First-principles data

RPBE//rev-vdW-DF2 gives the reaction MoF6* → MoF5* + F* on Mo(110) precovered with 14.3 Al per nm² (1.12 nm² cell) (remark: an adsorbed state may be short-lived; the saddle is mainly another motion than the bond's breaking) an Ea from the adsorbed reactant of 0.24 eV.
DFT-r2SCAN gives a Ga atom (neighbours O at 1.87, 1.87, 1.87 and 1.99 Å; H at 1.78 Å; nearest metal In at 3.00 Å; 1.78 Å from the defect) at interstitial H (charge -1; as H on metal; nearest metals Ga at 1.8 Å, In at 2.0 Å, In at 2.7 Å, Ga at 3.2 Å and In at 3.4 Å) in amorphous In-Ga oxide (In:Ga = 1:2) (remark: not checked against measurements; a learned potential made the glass; usually not the lowest form at this charge; without the cell's charged background, about 0.2 eV higher per unit of positive charge; with the core hole its sign may differ) a Ga 1s BE shift (initial state only) vs. mean Ga BE of the defect-free film of -0.04 eV and an initial-state contribution to the Ga 1s binding energy shift, referenced to the same atom with no defect present of -0.44 eV.
DFT-r2SCAN predicts that a hydrogen substitutional on arsenic (H_As) in ordered Ga0.875Al0.125As (F-43m) (ordered alloy, 16e site, CN = 4 (Ga), mean bond 2.46 Å) has a nearest-neighbor H-Ga distance (charge state +2) of 1.59 Å, a magnitude of the H displacement from its lattice site for defect charge +2 of 0.76 Å, a nearest-neighbor H-Ga distance (charge state 0) of 1.58 Å, a magnitude of the H displacement from its lattice site for defect charge 0 of 0.98 Å, a nearest-neighbor H-Ga distance (charge state -2) of 1.57 Å and a magnitude of the H displacement from its lattice site for defect charge -2 of 1.19 Å.
rev-vdW-DF2//r²SCAN+rVV10 gives the reaction Al* + 3 F* + 3 H(Me2amd)(g) → Al vacancy + Al(Me2amd)3(g) + 3 HF(g) (Me2amd = N,N'-dimethylacetamidinate) at a top Al atom (originally bonded to 5 F) on (11-20) surface of α-AlF3 (periodic surface cell, 1.39 nm² in area) (remark: r2SCAN+rVV10 missed its lab check on which materials etch) an overall reaction energy, normalized per atom removed of 4.45 eV.
DFT-HSE06 gives platinum interstitial migration in zircon-type HfSiO4 (path: the lowest for long-range travel along one line, charge +2) (remark: not checked against measurements) a minimum eigenvalue of ΔPij = Pij(saddle) − ⟨Pij(ground state)⟩, averaged over orientations, P being the elastic dipole tensor (positive for expansion) of -3.1 eV, a middle principal value of the elastic dipole difference between the transition state and the orientational average of the ground state, positive for expansion of 0.6 eV and a highest principal value of the activation elastic dipole tensor (saddle point minus orientation-averaged ground state, positive for expansion) of 2.9 eV.
HSE06 on r²SCAN geometries gives a Ga atom (neighbours O at 1.80, 1.86 and 1.92 Å; H at 1.65 Å; nearest metal Zn at 3.06 Å; 1.65 Å from the defect) at an O vacancy holding one H (charge +1; as H on metal; the missing O was bonded to 2 Ga and 1 Zn; nearest metals Zn at 1.9 Å, Ga at 2.0 Å, Ga at 2.5 Å, Ga at 3.1 Å and Ga at 3.2 Å) in a-Ga-Zn-O (cation ratio Ga:Zn = 2:1) (remark: such values missed their lab check; a learned potential made the glass) a ⁷¹Ga C_Q of -22.3 MHz and an EFG asymmetry parameter η of 0.88.
LAK + defect scattering theory gives the vacancy–carbon complex (V_Os–C_i) in OsSi (Pm-3m) (remark: not checked against measurements; spin-orbit coupling would change it) a specific residual resistivity (dilute limit) of 19.9 μΩ cm per at.%.
r²SCAN+rVV10 on rev-vdW-DF2 geometries predicts that an ordered monolayer of the silanetriol C8H20O3Si (O-H* + R-Si(OH)3 → O-Si(OH)2R* + H2O, R = octyl) on Si(111), with one OH on each top Si atom (3.91 molecules per nm², 2 per cell) (remark: not checked against measurements; the silanes aren't cross-linked) has a per-molecule reaction energy ΔEr (from the uncoated surface and gaseous reactant, ΔEr < 0 favorable) of -1.43 eV.
LAK on r²SCAN geometries predicts that InAs (F-43m) with Sb on 6.25% of the As sites (1.1×10²¹ cm⁻³) (periodic array of neutral dopants, at the undoped r2SCAN+rVV10 lattice, no spin-orbit coupling) (remark: not checked against measurements) has a CB group velocity divided by that of the pristine host, corrected for supercell folding and taken at the level one electron per impurity atom would reach of 1, a fraction of spectral weight remaining in the unfolded conduction band at the one-electron-per-dopant filling level of 96 %, an antimony admixture in the conduction band at the level reached if each dopant gave one electron of 2.5 % and a fraction of the conduction band on the replaced host atom prior to doping, at the filling level for one electron per dopant of 2.9 %.
HSE06 ΔSCF on r²SCAN+rVV10 geometries gives a Ti atom (bonded to 4 Cl, and to 2 N of the surface) of intact adsorbed TiCl4 on clean (10-10) surface of GaN (at a coverage of 1.01/nm²) (remark: its lab check passed, but had no case like this; partly dissociated, with a bond stretched by over 18%; its calibration, in a metal, may not carry over; less sure, as electrons probably drifted into a level that the hole pulls down; less sure for a transition metal in a compound) a Ti 2p3/2 binding energy (referenced to the vacuum level of the adsorbate-free surface, calibrated to one measured line) of 462.21 eV.
HSE06-D3(BJ)//r²SCAN+rVV10 gives the etch step (*N)SiF3 + HCl(g) + H2O(g) → *NH + H2O(g) + SiClF3(g) (HCl breaking the last Si-N back bond, with H2O as the proton's relay; once the site has reacted with 2 HF; the site also has a dative bond) on β-Si3N4(0001) with 6.0 NH2 and 6.0 NH per nm² (1.50 nm² cell) (remark: r2SCAN+rVV10 missed its lab check on barriers; a higher saddle may lie on the way; other bonds change too; the reference surface relaxed to a lower form; the saddle covers only a later part of the step) a barrier height measured from the adsorbed state of 1.45 eV, a saddle-point energy relative to the separated reactants of -0.27 eV and an effective activation energy Ea,eff (largest uphill climb from any state to a later one, desorption included) of 1.75 eV.
LAK with a full core hole on r²SCAN geometries gives an O atom (neighbours Ga at 1.87 Å (which has 4 O), Ga at 1.88 Å (4 O), In at 2.20 Å (5 O)) in low-density amorphous InGaZnO4 (5.24 g/cm³) (quenched sample no. 8, free of defects, convolved with a 1 eV broadening function, energies calibrated on the observed peak of ZnO) (remark: such values missed their lab check; a learned potential made the glass) an O K-edge absorption onset at a cross section of 0.25 Mb of 532.08 eV, a center of mass of the O K-edge XAS spectrum between 528 and 548 eV of 538.34 eV, an O K-edge XAS peak position (1st of 3 peaks) of 534.8 eV, an O K-edge absorption peak energy (2nd of 3 peaks) of 542.4 eV and an oxygen K-edge NEXAFS peak position (3rd peak out of 3) of 546.3 eV.
HSE06 ΔSCF on r²SCAN+rVV10 geometries gives an O atom (bonded to C, and to Zr of the surface; O-C 1.16 Å, O-surface Zr 2.49 Å; one of 2 alike) of intact adsorbed dicobalt hexacarbonyl tert-butylacetylene on clean m-ZrO2(-111) (at a coverage of 0.75/nm²) (remark: not checked against measurements; at best metastable, as a reacted form is lower; less sure, as electrons probably drifted into a level that the hole pulls down) a core-level O 1s binding-energy shift (relative to O bonded to C in gaseous CCTBA) of -1.30 eV.
r²SCAN+rVV10 + harmonic transition-state theory on rescaled r²SCAN geometries and vibrations predicts that iodine interstitial migration in TiC (Fm-3m) (resting configuration: I substitutes for C and expels it, in 1 bar HI + 1 bar H2, ideal dilute solution without compound formation) (remark: not checked against measurements; the small cell strains the interstitial, raising its energy; the small cell strains the saddle, raising its energy; a lower path may have been missed) has a base-10 logarithm of the permeability in atoms per meter per second at 100 °C of -193.7, a base-10 logarithm of the permeability in atoms per meter per second at 400 °C of -99.5 and a base-10 logarithm of the permeability in atoms per meter per second at 800 °C of -55.6.
DFT-r2SCAN predicts that an O atom (bonded to 1 In, 2 Ga and 1 Zn; 2.98 Å from the defect) at interstitial H (charge +1; as a hydroxyl; nearest metals Ga at 2.4 Å, Ga at 2.5 Å, Zn at 2.9 Å, In at 3.1 Å and Ga at 3.2 Å) in amorphous indium gallium zinc oxide with an atomic ratio of In:Ga:Zn = 1:2:1 (remark: such values missed their lab check; a learned potential made the glass; the sign means little, as η is near 1) has an oxygen-17 quadrupolar coupling C_Q of -1.29 MHz and an EFG asymmetry parameter η of 0.97.
ωB97M-V/SMD//B3LYP-D4 predicts that the Ge(SiH3)(OH)2-SiH3 + H2O2 reaction in water (Ge–Si bond oxidation, cluster model of SiGe) (1 extra explicit H2O, 1 M etchant, multistep oxidation) (remark: this method missed its lab check; no saddle was found, so a constrained structure stands in for it; in ωB97M-V/SMD it lies below a neighboring minimum, so is no barrier from that side) has a ΔG_TS2 relative to the free reactants (Ge-Si breaking, T = 25 °C) of 87.5 kJ mol⁻¹.